Computed values

Ti2 cluster on W(110), minimum-energy surface-parallel geometry
functional: r2SCAN+rVV10
shortest Ti-Ti internuclear distance in the cluster: 2.99 Å
shortest bond length to surface W: 2.54 Å
cluster charge by Bader (QTAIM) partitioning: 1.54 e
net Hirshfeld spin moment of the cluster: 0.0 μ_B
adhesion energy from a single-point free-cluster reference at the supported geometry (positive if bound): 9.14 eV

amorphous multicomponent oxide with In, Ga and Zn cations in a mole ratio of 1:1:2, O atom (of a hydroxyl; neighbours Ga at 1.88 Å (which has 4 O), Zn at 2.03 Å (3 O), In at 2.30 Å (6 O); H at 1.033 Å; 1.03 Å from the defect) at interstitial H (charge -1; as a hydroxyl; nearest metals Ga at 2.3 Å, Zn at 2.4 Å, Zn at 2.5 Å, Ga at 2.6 Å and In at 2.8 Å)
functional: r2SCAN
remark: not checked against measurements; a learned potential made the glass; metals trap two of the electrons, and in HSE06 such forms are almost never as stable as charge +1; includes a lasting rearrangement of the glass; without the cell's charged background, about 0.2 eV higher per unit of positive charge; with the core hole its sign may differ
initial-state O 1s core-level shift (CLS) from the mean O binding energy in the defect-free film: 0.97 eV
O 1s binding energy shift in the initial-state approximation, relative to the same atom without the defect: 0.34 eV